| Compound | System | Functional | Remark | (+2/+1) charge transition level above the VBM of 4H-SiC [eV] | (+2/0) charge transition level above the VBM of 4H-SiC [eV] | (+1/0) charge transition level above the VBM of 4H-SiC [eV] |
|---|---|---|---|---|---|---|
| an O vacancy near the interface of SiO2 on 4H-SiC(1-100) | 1.2 Å into the amorphous SiO2 from interface 2, at a site bonded to 2 Si | TASK | one site in one model; one charge is only metastable; the same calculation in HSE06 missed its lab check | -0.19 | -0.25 | -0.32 |